First-principles data

We ran r²SCAN+rVV10 on a shorted capacitor of polar (Pca21) Hf0.5Zr0.5O2 (001) between O-ended IrO2(100) electrodes (8 cation planes thick, ordered alloy, rutile IrO2 strained to fit the film, abrupt single-domain model, polarization counted from cubic fluorite, with 1/2 O added and 1/2 H added for each outermost cation at its top interface, polarized away from the top interface, at the interface that the polarization points away from) (remark: not checked against measurements; the film reconstructed here) and found that its number of contacts from film Zr to electrode O, normalized by interface area is 2.5 per nm², its min. contact length (film Zr to electrode O) is 2.30 Å, its average Zr(film)–O(electrode) bond length is 2.45 Å, its number of contacts from film Hf to electrode Ir, normalized by interface area is 6.3 per nm², its min. contact length (film Hf to electrode Ir) is 2.97 Å and its average Hf(film)–Ir(electrode) bond length is 3.54 Å.